DFT (r2SCAN) predicts that Ru incorporated on the Mg sublattice (Ru_Mg) in rutile MgF2 (P4_2/mnm) (remark: this charge state isn't settled) has a distance between Ru and its nearest neighbor F in the +1 charge state of 1.99 angstrom, an off-center displacement of Ru (charge state +1) of 0.01 angstrom, a distance between Ru and its nearest neighbor F in the 0 charge state of 2.08 angstrom, an off-center displacement of Ru (charge state 0) of 0.01 angstrom, a distance between Ru and its nearest neighbor F in the -1 charge state of 2.23 angstrom and an off-center displacement of Ru (charge state -1) of 0.00 angstrom.